When the gas-phase dissociative ionization e⁻ + ZnEtCl → ZnCl⁺ + C2H5 + 2 e⁻ is calculated with PBE0-D3(BJ)//ωB97X-D3(BJ) (remark: not checked against measurements), the thermochemical threshold energy at 0 K is 11.79 eV. We ran B2GP-PLYP-D3(BJ)//ωB97X-D3(BJ) on electron-impact ion-pair formation from gas-phase TaCl3Br giving TaCl2Br⁺ and Cl⁻ (remark: not checked against measurements) and found that its thermochemical threshold energy at 0 K is 8.31 eV. We ran B2GP-PLYP-D3(BJ)//ωB97X-D3(BJ) on the gas-phase ion-pair formation e⁻ + InMe2(SH) → InMe2⁺ + SH⁻ + e⁻ (remark: not checked against measurements) and found that its thermochemical threshold energy at 0 K is 7.00 eV. When dissociative ionization of gas-phase MoF4Cl by electron impact to give MoF4⁺ + Cl + 2e⁻ is calculated with PBE0-D3(BJ)//ωB97X-D3(BJ) (remark: not checked against measurements), the thermochemical threshold energy at 0 K is 12.13 eV. We ran PBE0-D3(BJ)//ωB97X-D3(BJ) on the gas-phase ion-pair formation e⁻ + SnH2(NMe2) → SnH(NMe2)⁺ + H⁻ + e⁻ (remark: not checked against measurements) and found that its thermochemical threshold energy at 0 K is 8.53 eV. When the gas-phase dissociative electron attachment e⁻ + PhNMe2 → C8H10N (SMILES [CH2]N(C)c1ccccc1) + H⁻ (parent molecule: N,N-dimethylaniline) is calculated with r²SCAN-D4//ωB97X-D3(BJ) (remark: not checked against measurements), the thermochemical threshold energy at 0 K is 2.93 eV. We ran ωB97M-V//ωB97X-D3(BJ) on the gas-phase ion-pair formation e⁻ + SnCl2(SMe2) → SnCl(SMe2)⁺ + Cl⁻ + e⁻ (remark: not checked against measurements) and found that its thermochemical threshold energy at 0 K is 6.65 eV. When electron-impact ion-pair formation from gas-phase SnH2Cl2 giving SnH2Cl⁺ and Cl⁻ is calculated with ωB97M-V//ωB97X-D3(BJ) (remark: not checked against measurements), the thermochemical threshold energy at 0 K is 8.13 eV. When electron-impact ion-pair formation from gas-phase WOI giving WO⁺ and I⁻ is calculated with CCSD(T)//ωB97X-D3(BJ) (remark: not checked against measurements; some of this molecule's thresholds have a large triples correction), the thermochemical threshold energy at 0 K is 7.98 eV. When dissociative electron attachment to gas-phase CF3CH2CH3 yielding CF3CH2CH2⁻ + H (parent molecule: 1,1,1-trifluoropropane) is calculated with r²SCAN-D4//ωB97X-D3(BJ) (remark: not checked against measurements), the thermochemical threshold energy at 0 K is 3.74 eV. We ran ωB97M-V//ωB97X-D3(BJ) on the gas-phase dissociative ionization e⁻ + Rh(NMe2) → Rh⁺ + NMe2 + 2 e⁻ (remark: not checked against measurements; an atom's spin-orbit lowering may be too small) and found that its thermochemical threshold energy at 0 K is 9.41 eV. When the gas-phase dissociative ionization e⁻ + SiMe2(nBu) → SiMe2 + nBu⁺ (rearranged) + 2 e⁻ is calculated with CCSD(T)//ωB97X-D3(BJ) (remark: not checked against measurements), the thermochemical threshold energy at 0 K is 9.66 eV. We ran r²SCAN-D4//ωB97X-D3(BJ) on the dissociative attachment process e + CF3CHFCHF2 → H⁻ + CHF2CFCF3 in the gas phase (parent molecule: 1,1,1,2,3,3-hexafluoropropane) (remark: not checked against measurements) and found that its thermochemical threshold energy at 0 K is 3.37 eV. When the dissociative attachment process e + InFI → I⁻ + InF in the gas phase is calculated with CCSD(T)//ωB97X-D3(BJ) (remark: not checked against measurements), the thermochemical threshold energy at 0 K is -2.32 eV. When the gas-phase dissociative ionization e⁻ + IrMeF2 → IrMeF⁺ (rearranged) + F + 2 e⁻ is calculated with B2GP-PLYP-D3(BJ)//ωB97X-D3(BJ) (remark: not checked against measurements), the thermochemical threshold energy at 0 K is 12.82 eV. We ran B2GP-PLYP-D3(BJ)//ωB97X-D3(BJ) on the dissociative attachment process e + MoOF3 → F⁻ + MoOF2 in the gas phase (remark: not checked against measurements) and found that its thermochemical threshold energy at 0 K is 1.32 eV. We ran r²SCAN-D4//ωB97X-D3(BJ) on the dissociative attachment process e + FeF(CO)2 → F⁻ + Fe(CO)2 in the gas phase (remark: not checked against measurements; the double hybrid and the other functionals disagree; a ground state's spin is unsure) and found that its thermochemical threshold energy at 0 K is 1.97 eV. When the gas-phase dissociative electron attachment e⁻ + GeBrI → GeBr⁻ + I is calculated with CCSD(T)//ωB97X-D3(BJ) (remark: not checked against measurements), the thermochemical threshold energy at 0 K is 1.25 eV. We ran ωB97M-V//ωB97X-D3(BJ) on the dissociative attachment process e + ZrCl(OH) → Cl⁻ + Zr(OH) in the gas phase (remark: not checked against measurements; a ground state's spin is unsure) and found that its thermochemical threshold energy at 0 K is 1.53 eV. We ran CCSD(T)//ωB97X-D3(BJ) on the gas-phase dissociative electron attachment e⁻ + AlH(OMe)2 → Al(OMe)2⁻ + H (remark: not checked against measurements) and found that its thermochemical threshold energy at 0 K is 2.16 eV. We ran B2GP-PLYP-D3(BJ)//ωB97X-D3(BJ) on the dissociative (e,2e) reaction of gas-phase ICl2 leading to neutral ICl and the Cl⁺ ion (remark: not checked against measurements) and found that its thermochemical threshold energy at 0 K is 13.74 eV. We ran B2GP-PLYP-D3(BJ)//ωB97X-D3(BJ) on the gas-phase dissociative electron attachment e⁻ + BCpCl2 → BCpCl + Cl⁻ (remark: not checked against measurements) and found that its thermochemical threshold energy at 0 K is 1.52 eV. We ran CCSD(T)//ωB97X-D3(BJ) on the gas-phase dissociative electron attachment e⁻ + AsH2(OtBu) → AsH2 + OtBu⁻ (remark: not checked against measurements) and found that its thermochemical threshold energy at 0 K is 0.98 eV. When the gas-phase dissociative electron attachment e⁻ + SH(NEt2) → S(NEt2) + H⁻ is calculated with PBE0-D3(BJ)//ωB97X-D3(BJ) (remark: not checked against measurements), the thermochemical threshold energy at 0 K is 2.18 eV. We ran r²SCAN-D4//ωB97X-D3(BJ) on the dissociative attachment process e + Si(SiH3)Cl2 → Cl⁻ + Si(SiH3)Cl in the gas phase (remark: not checked against measurements) and found that its thermochemical threshold energy at 0 K is 0.30 eV. When dissociative electron attachment to gas-phase MoCl2(CO)3 yielding MoCl(CO)3⁻ + Cl is calculated with PBE0-D3(BJ)//ωB97X-D3(BJ) (remark: not checked against measurements; a ground state's spin is unsure), the thermochemical threshold energy at 0 K is -0.40 eV. When the gas-phase ion-pair formation e⁻ + Ru(allyl)2(cod) → Ru(allyl)(cod)⁺ + allyl⁻ + e⁻ (cod: 1,5-cyclooctadiene) is calculated with PBE0-D3(BJ)//ωB97X-D3(BJ) (remark: not checked against measurements), the thermochemical threshold energy at 0 K is 8.07 eV. We ran r²SCAN-D4//ωB97X-D3(BJ) on the dissociative attachment process e + TiOI2 → I⁻ + TiOI in the gas phase (remark: not checked against measurements) and found that its thermochemical threshold energy at 0 K is 0.23 eV. When the dissociative attachment process e + C2H5I → I⁻ + C2H5 in the gas phase (parent molecule: iodoethane) is calculated with r²SCAN-D4//ωB97X-D3(BJ) (remark: not checked against measurements), the thermochemical threshold energy at 0 K is -0.82 eV. We ran B2GP-PLYP-D3(BJ)//ωB97X-D3(BJ) on the dissociative attachment process e + CBr2I2 → Br⁻ + CBrI2 in the gas phase (remark: not checked against measurements) and found that its thermochemical threshold energy at 0 K is -1.02 eV. We ran r²SCAN-D4//ωB97X-D3(BJ) on gas-phase NH2⁺ formation via e⁻ + IrF2(NH2) → IrF2 + NH2⁺ + 2e⁻ (remark: not checked against measurements) and found that its thermochemical threshold energy at 0 K is 14.02 eV. We ran B2GP-PLYP-D3(BJ)//ωB97X-D3(BJ) on the gas-phase dissociative ionization e⁻ + Ta(NtBu)(NEtMe) → Ta(NEtMe) + NtBu⁺ (rearranged) + 2 e⁻ (remark: not checked against measurements; spin-contaminated) and found that its thermochemical threshold energy at 0 K is 12.32 eV.